Computed values

ordered In0.5Ga0.5N (R3m), neutral vacancy on the N sublattice (next to 3 Ga and 1 In), 28-atom cell, from the pure elements | DFT (PBE) | formation energy 2.09 eV